Relaxed structures from a DFT study of a free-standing (0001) film of 7 cation layers cut from wurtzite (P63mc) GaN; 2×2 cell, with 3 × (OH⁻ added on the positive face and H⁺ added on the negative face), doped with 1 Sc for Ga per 35 Å² cell

They can include metastable forms, forms that only their symmetry keeps from distorting, and reference structures, such as a clean host or a free molecule. Many lattices were held, and may come from another functional. Learned potentials proposed many of the starting structures, and made any amorphous part.

A film (27 Ga, 6 H, 28 N, 3 O and 1 Sc atoms), relaxed in r2SCAN+rVV10:
65
Lattice="6.3693 0 0 3.1847 5.516 0 0 0 33.5" pbc="T T F"
H 3.21 1.803 7.007
H 6.365 1.803 7.006
H 7.973 4.586 7.006
N 3.193 1.813 8.027
N 6.382 1.813 8.026
N 4.788 4.57 7.964
N 7.973 4.567 8.027
Ga 1.603 0.816 8.61
Ga 3.262 3.689 8.61
Ga 6.314 3.688 8.609
Ga 4.788 0.892 8.654
N 1.603 0.899 10.568
N 4.788 0.892 10.573
N 3.19 3.646 10.569
N 6.387 3.646 10.567
Ga 3.187 1.816 11.223
Ga 6.389 1.816 11.225
Ga 4.789 4.569 11.206
Ga 7.973 4.559 11.224
N 3.196 1.809 13.166
N 6.38 1.811 13.169
N 4.789 4.569 13.159
N 7.972 4.57 13.167
Ga 1.604 0.888 13.812
Ga 4.789 0.891 13.814
Ga 3.198 3.65 13.806
Ga 6.379 3.651 13.816
N 3.196 3.648 15.75
N 1.603 0.89 15.759
N 4.788 0.892 15.758
N 6.38 3.651 15.765
Ga 3.196 1.813 16.401
Ga 6.38 1.809 16.408
Ga 4.781 4.567 16.407
Ga 7.98 4.57 16.404
N 3.194 1.814 18.344
N 7.987 4.571 18.349
N 6.379 1.809 18.356
N 4.772 4.564 18.354
Ga 1.613 0.891 18.994
Ga 4.775 0.893 19.005
Ga 3.189 3.633 19.032
Ga 6.386 3.662 18.964
N 1.616 0.886 20.935
N 4.769 0.897 20.948
N 6.393 3.683 20.893
N 3.187 3.614 21.009
Ga 6.379 1.839 21.491
Ga 4.797 4.559 21.517
Ga 7.967 4.584 21.6
Ga 3.188 1.766 21.733
N 6.419 1.907 23.352
O 4.862 4.571 23.427
O 7.921 4.607 23.481
N 3.155 1.643 23.709
Ga 1.454 0.865 24.153
Ga 6.396 3.564 24.329
Ga 4.964 1.135 24.404
Sc 3.252 3.647 24.733
N 6.467 0.218 25.444
O 4.894 2.854 25.453
N 7.665 3.465 25.868
H 6.543 0.444 26.432
H 7.662 4.33 26.407
H 7.272 2.767 26.494

A film (27 Ga, 6 H, 28 N, 3 O and 1 Sc atoms), relaxed in r2SCAN+rVV10:
65
Lattice="6.3693 0 0 3.1847 5.516 0 0 0 33.7" pbc="T T F"
H 3.194 1.846 6.998
H 6.346 1.845 6.997
H 7.956 4.631 6.997
N 3.176 1.856 8.018
N 6.365 1.855 8.017
N 4.771 4.612 7.955
N 7.955 4.61 8.017
Ga 1.586 0.858 8.6
Ga 4.771 0.935 8.646
Ga 3.245 3.731 8.601
Ga 6.297 3.731 8.6
N 1.586 0.942 10.558
N 4.771 0.935 10.565
N 3.172 3.69 10.558
N 6.37 3.689 10.557
Ga 3.169 1.86 11.214
Ga 6.372 1.86 11.215
Ga 4.772 4.612 11.194
Ga 7.955 4.602 11.215
N 4.772 4.613 13.147
N 3.178 1.855 13.157
N 6.363 1.856 13.158
N 7.954 4.614 13.157
Ga 1.585 0.933 13.801
Ga 4.77 0.936 13.802
Ga 3.181 3.696 13.797
Ga 6.36 3.695 13.804
N 1.586 0.934 15.748
N 4.771 0.938 15.744
N 3.179 3.695 15.74
N 6.363 3.694 15.753
Ga 3.179 1.859 16.385
Ga 6.363 1.852 16.396
Ga 4.766 4.611 16.398
Ga 7.961 4.616 16.39
N 6.362 1.849 18.344
N 3.179 1.863 18.327
N 4.76 4.608 18.347
N 7.967 4.621 18.334
Ga 1.601 0.939 18.98
Ga 4.754 0.942 18.996
Ga 3.167 3.683 19.012
Ga 6.375 3.7 18.954
N 1.616 0.935 20.92
N 4.74 0.953 20.941
N 6.387 3.708 20.884
N 3.157 3.677 20.985
Ga 6.37 1.863 21.48
Ga 4.782 4.597 21.477
Ga 7.946 4.641 21.601
Ga 3.17 1.85 21.727
N 6.413 1.847 23.348
O 4.869 4.577 23.349
O 7.858 4.719 23.483
N 3.127 1.762 23.73
Ga 1.451 0.798 24.088
Ga 4.953 1.033 24.344
Sc 6.354 3.563 24.413
Ga 3.252 3.505 24.868
N 3.318 5.496 25.341
O 4.867 2.735 25.523
N 7.98 3.228 25.958
H 0.211 0.103 26.351
H 1.525 2.334 26.437
H 7.984 3.921 26.703

A film (27 Ga, 6 H, 28 N, 3 O and 1 Sc atoms), relaxed in r2SCAN+rVV10:
65
Lattice="6.3693 0 0 3.1847 5.516 0 0 0 33.5" pbc="T T F"
H 3.177 1.848 6.996
H 6.343 1.848 6.995
H 7.945 4.621 6.995
N 3.164 1.855 8.016
N 6.356 1.855 8.015
N 4.76 4.611 7.952
N 7.945 4.606 8.016
Ga 1.575 0.855 8.601
Ga 4.76 0.933 8.636
Ga 3.236 3.731 8.601
Ga 6.285 3.731 8.601
N 1.575 0.939 10.559
N 4.76 0.934 10.553
N 3.163 3.689 10.56
N 6.356 3.689 10.559
Ga 3.162 1.856 11.207
Ga 6.358 1.856 11.208
Ga 4.761 4.611 11.209
Ga 7.944 4.604 11.208
N 3.173 1.849 13.147
N 6.344 1.851 13.149
N 7.941 4.62 13.148
N 4.759 4.612 13.172
Ga 4.758 0.935 13.814
Ga 1.573 0.951 13.797
Ga 3.151 3.684 13.791
Ga 6.364 3.684 13.801
N 1.573 1.004 15.73
N 3.104 3.658 15.721
N 6.411 3.657 15.737
N 4.756 0.936 15.771
Ga 3.156 1.863 16.415
Ga 6.357 1.855 16.422
Sc 4.751 4.611 16.438
Ga 7.948 4.604 16.417
N 6.348 1.844 18.384
N 3.159 1.862 18.373
N 7.95 4.614 18.377
N 4.736 4.603 18.503
Ga 4.738 0.937 19.045
Ga 6.363 3.69 19.028
Ga 1.585 0.944 19.065
Ga 3.139 3.674 19.104
N 6.378 3.696 20.95
N 1.602 0.936 21.004
N 4.723 0.949 20.998
N 3.137 3.676 21.079
Ga 4.779 4.59 21.546
Ga 6.35 1.86 21.554
Ga 7.915 4.637 21.674
Ga 3.155 1.847 21.807
N 6.398 1.861 23.419
O 4.907 4.565 23.434
O 7.762 4.714 23.55
N 3.105 1.778 23.809
Ga 1.442 0.799 24.159
Ga 4.926 1.076 24.423
Ga 6.368 3.53 24.369
Ga 3.237 3.546 24.88
N 0.089 0.001 25.395
O 4.898 2.834 25.511
N 7.799 3.331 25.84
H 0.189 0.079 26.407
H 7.574 2.498 26.382
H 7.723 4.098 26.505

A film (27 Ga, 6 H, 28 N, 3 O and 1 Sc atoms), relaxed in r2SCAN+rVV10:
65
Lattice="6.3693 0 0 3.1847 5.516 0 0 0 33.6" pbc="T T F"
H 3.175 1.472 7.025
H 7.621 4.802 7.025
H 6.347 1.844 7.145
N 3.166 1.72 8.013
N 7.832 4.668 8.012
N 4.784 4.62 8.052
N 6.359 1.851 8.166
Sc 3.174 3.691 8.628
Ga 1.584 0.841 8.728
Ga 6.281 3.737 8.727
Ga 4.75 0.922 8.765
N 1.596 0.943 10.687
N 4.774 0.934 10.69
N 3.18 3.692 10.732
N 6.378 3.694 10.686
Ga 6.378 1.86 11.341
Ga 4.777 4.612 11.34
Ga 3.176 1.859 11.364
Ga 7.961 4.604 11.365
N 3.185 1.85 13.304
N 6.369 1.854 13.289
N 4.783 4.614 13.294
N 7.958 4.615 13.305
Ga 1.591 0.932 13.945
Ga 4.779 0.936 13.947
Ga 3.188 3.695 13.934
Ga 6.367 3.692 13.949
N 1.592 0.933 15.892
N 4.778 0.937 15.89
N 3.185 3.694 15.879
N 6.37 3.692 15.898
Ga 6.37 1.849 16.543
Ga 3.185 1.859 16.53
Ga 4.771 4.61 16.54
Ga 7.969 4.614 16.533
N 6.37 1.846 18.489
N 3.185 1.864 18.474
N 4.765 4.607 18.489
N 7.975 4.62 18.478
Ga 1.61 0.936 19.127
Ga 4.761 0.94 19.139
Ga 6.38 3.698 19.09
Ga 3.175 3.684 19.163
N 6.392 3.703 21.015
N 1.625 0.929 21.068
N 4.747 0.951 21.085
N 3.167 3.681 21.142
Ga 6.377 1.863 21.62
Ga 4.802 4.591 21.634
Ga 7.938 4.636 21.74
Ga 3.178 1.849 21.872
N 6.428 1.865 23.486
O 4.933 4.567 23.516
O 7.79 4.712 23.618
N 3.132 1.782 23.876
Ga 1.47 0.804 24.233
Ga 6.398 3.529 24.443
Ga 4.954 1.078 24.487
Ga 3.268 3.549 24.949
N 0.115 0.005 25.465
O 4.926 2.832 25.581
N 7.83 3.333 25.913
H 0.208 0.087 26.477
H 7.606 2.502 26.458
H 7.754 4.102 26.575

A film (27 Ga, 6 H, 28 N, 3 O and 1 Sc atoms), relaxed in r2SCAN+rVV10:
65
Lattice="6.3693 0 0 3.1847 5.516 0 0 0 33.5" pbc="T T F"
H 2.977 1.968 6.978
H 6.562 1.967 6.976
H 7.955 4.379 6.977
N 3.091 1.901 7.989
N 6.448 1.901 7.987
N 7.954 4.51 7.988
N 4.77 4.609 8.058
Sc 4.77 0.932 8.637
Ga 1.585 0.872 8.665
Ga 3.23 3.72 8.665
Ga 6.31 3.72 8.664
N 1.586 0.942 10.632
N 3.168 3.683 10.633
N 6.373 3.683 10.632
N 4.771 0.931 10.688
Ga 3.166 1.857 11.311
Ga 6.375 1.857 11.312
Ga 4.772 4.608 11.266
Ga 7.955 4.594 11.311
N 4.773 4.606 13.227
N 3.175 1.85 13.252
N 6.368 1.851 13.254
N 7.955 4.602 13.253
Ga 1.587 0.923 13.895
Ga 4.771 0.929 13.887
Ga 3.183 3.689 13.889
Ga 6.36 3.689 13.899
N 1.588 0.925 15.841
N 4.771 0.929 15.834
N 3.181 3.687 15.832
N 6.363 3.687 15.847
Ga 6.363 1.842 16.487
Ga 3.181 1.851 16.479
Ga 4.766 4.603 16.493
Ga 7.963 4.608 16.481
N 6.364 1.838 18.434
N 3.18 1.856 18.422
N 4.76 4.6 18.439
N 7.969 4.612 18.427
Ga 6.374 3.69 19.038
Ga 1.604 0.929 19.074
Ga 4.755 0.932 19.088
Ga 3.169 3.676 19.111
N 1.62 0.921 21.016
N 4.742 0.943 21.033
N 6.386 3.694 20.963
N 3.161 3.674 21.09
Ga 6.372 1.855 21.569
Ga 4.797 4.583 21.581
Ga 7.932 4.629 21.688
Ga 3.172 1.842 21.821
N 6.422 1.856 23.435
O 4.927 4.559 23.464
O 7.783 4.704 23.566
N 3.125 1.774 23.825
Ga 1.463 0.796 24.183
Ga 4.947 1.069 24.434
Ga 6.391 3.52 24.391
Ga 3.261 3.54 24.897
N 3.293 5.512 25.413
O 4.92 2.823 25.529
N 7.823 3.324 25.861
H 0.201 0.077 26.425
H 7.599 2.493 26.406
H 7.748 4.094 26.524
